Simulation summary

formula & symmetry & case & theory & result & observed \\
\hline
BaZn$_2$Si$_2$ & I4/mmm & (100) face, 4.4 Å thick layer & LDA & DOS within ~0.2 eV of E$_F$ 0.378 states/eV per atom & - \\
LaScZn$_4$ & F$\bar{4}$3m & neutral Sc antisite on the La site, 24-atom simulation cell, with respect to the elemental phases & r²SCAN+SOC & defect formation energy -0.04 eV & - \\
Mg$_2$Pd$_3$Cu$_3$ & Pmmm & neutral Cu antisite on the Mg site, 32-atom host supercell & BEEF-vdW & DOS within ~0.4 eV of E$_F$ 0.271 states/eV per atom & - \\
1T-titanium disulfide & - & Si-on-S substitution, site fraction 1/18 & HSE06 & calculated widest band gap in the vicinity of the Fermi level 0.421 eV; calculated gap between the highest occupied and lowest unoccupied levels 0.000 eV & undoped TiS2 (C6, P-3m1): optical gap 0.7 eV (298 K, Ti1+xS2, x near 0) \\
MgCd3S3Se & Pmmm & - & MACE-MPA-0 (machine-learned potential) & formation enthalpy -0.70 eV atom⁻¹ & - \\
La2PdGa & P4/mmm & (110) surface, 5.1 Å film & r²SCAN+SOC & work function Φ 2.57 eV & - \\
LiEuO$_2$ & Pnma & (100) face, 5.6 Å thick layer & CHGNet 0.3.0 (machine-learned potential) & surface energy 0.86 J/m² & - \\
Cu$_2$AsSe$_2$S & Cmc2$_1$ & - & PET-OMat-S (machine-learned potential) & B$_0$ 48 GPa & - \\
La4InTe3 & I4/mmm & (100) surface, 16.0 Å film & PBEsol & work function Φ 3.19 eV & - \\
potassium hexafluoroosmate(V) & R$\bar{3}$ & - & HSE06 & calculated bandgap 3.69 eV & - \\
CsCl-type CaPd & - & neutral H in an interstitial position, 32-atom host supercell & PBEsol & DOS within ~0.4 eV of E$_F$ 0.365 states/eV per atom & - \\
CsRb$_3$Zn$_2$Sn$_2$ & Pm & Al-on-Zn substitution, site fraction 1/8 & r²SCANh & calculated widest band gap in the vicinity of the Fermi level 0.659 eV; calculated gap between the highest occupied and lowest unoccupied levels 0.659 eV; total magnetization of the cell 1 μ_B; largest single-site spin moment (m$_{max}$) 0.059 μ_B & - \\